Task: estimate the r2SCAN+rVV10 result for Na3NbSe4 [P-43m].
Answer: average volume per atom 44 Å^3/atom